Simulation summary

Within HSEsol, InY3O6 (R3, rhombohedral) is found to have a bulk modulus B0 of 162 GPa.